- thermal ALD of Rh on Rh(111) using Rh(acac)(CO)$_{2}$ and HCOOH, doses: 10 Pa for 2 s then 100 Pa for 10 s, with 5 s purges, acac: acetylacetonate: a mean-field microkinetic model on rev-vdW-DF2 (worse than guessing on published processes) (remark: this model missed its lab check; the model has no sink for the precursor's carbon, so any that stays limits growth; saturation is unsure, as dense layers rebuild the surface; no growth of Rh, with solid C favoured; that may be false, as this functional puts deposition too far uphill) net Rh loading per cycle at T = 100 °C 0.0082 atoms/nm²